Zr4GaC2P (#187) | r2SCAN | principal component of the electric field gradient at the phosphorus site -0.66 ×10²¹ V/m² | P-site field-gradient asymmetry parameter 0.00
Cu2Zn6Al (#12) | r2SCAN | interband contribution to ε2 at 0.5 eV 135 | interband contribution to ε2 at 0.75 eV 60 | interband contribution to ε2 at 1 eV 44 | interband contribution to ε2 at 1.25 eV 36 | interband contribution to ε2 at 1.5 eV 31 | interband contribution to ε2 at 2 eV 18
VMoO2 (#7) | r²SCAN+U | average net Bader charge per V atom 1.94 e | average net Bader charge per Mo atom 0.69 e | average net Bader charge per O atom -1.31 e
YHfAu6 (Pmm2) | r2SCAN | unscreened Drude plasma frequency ħω_p 4.30 eV | smallest principal Drude plasma energy ħω_p 3.99 eV | lowest bulk plasmon energy 11.93 eV | plasmonic figure of merit −ε′/ε″ at 633 nm 0.01 | absorptance averaged over the solar spectrum in the opaque limit 40 % | luminous transmittance of a 10 nm thick film 30 %